{"compound": "amorphous MoO3 with 4.1 OH per nm² (a model of molybdenum's native oxide) versus amorphous SiO2 with 4.1 OH per nm²", "system": "initial uptake of HfCl4 with no inhibitor, precursor at 10 Pa", "method": "transition-state theory on rev-vdW-DF2//r2SCAN+rVV10 (no better than guessing on published processes)", "remark": "this method missed its lab check on sticking probabilities; first steps on ideal surfaces, not a film's selectivity; one patch of a glass that a learned potential made; the slab has a lower form; this approach missed its lab check on selectivity", "orders of magnitude in uptake-rate ratio, oxidized Mo over SiO2, at 150 °C": -0.1, "orders of magnitude in uptake-rate ratio, oxidized Mo over SiO2, at 250 °C": 0.0, "orders of magnitude in uptake-rate ratio, oxidized Mo over SiO2, at 350 °C": 0.2}